G0W0@ωB97X-D3(BJ)//ωB97X-D3(BJ) run on gaseous CH2SiH3, name: silylmethyl radical (remark: not checked against measurements) finished: IE of occupied level 7, numbered from the top with degenerate levels merged = 17.9 eV, IE of occupied level 8, numbered from the top with degenerate levels merged = 21.6 eV, IE of occupied level 9, numbered from the top with degenerate levels merged = 22.8 eV
DD-PBE0 on HSE06 geometries run on rutile SnO2 [P42/mnm], Zn on Sn's site, charge 0, spin 1, about C2v symmetry, nucleus: O with 2 Sn at 2.14 to 2.16 Å and 1 Zn at 2.32 Å, with the most spin, mean of 2 alike (remark: a lower, rearranged state exists) finished: ¹⁷O isotropic hyperfine coupling constant = -25.1 MHz, anisotropic part b of the ¹⁷O hyperfine interaction (A∥ = a_iso + 2b) = -66.9 MHz, ¹⁷O quadrupole coupling constant = -14.1 MHz, net spin within the atom's Voronoi cell = 0.922 electrons
RPBE//rev-vdW-DF2 run on reaction Ti(CH3CH(CH3)O)4* → Ti(CH3CH(CH3)O)3(CH3C(CH3)O)* + H* on Si-terminated C54-TiSi2(111) precovered with 7.7 Cl per nm², surface cell area 1.82 nm² (remark: the surface itself rearranges; the layer rearranges into a higher form than its reference, and a lower one may exist; may include a further rebuilding of the surface; it binds differently on the clean surface) finished: ΔETS relative to the clean surface (gas-phase reference for both) = 1.41 eV
r2SCAN+rVV10 run on Ge(100)-(2×1), with one Cl on each dimer atom, etch step (*Ge)2(*GeCl)GeCl + Cl2(g) → (*Ge)(*GeCl)GeCl2 + *GeCl (Cl2 breaking the Ge-Ge back bond), 1.28 nm² cell finished: change in zero-point energy on adsorption, before reaction = 0.01 eV, ΔZPE of reaction (separated reactants → product) = 0.03 eV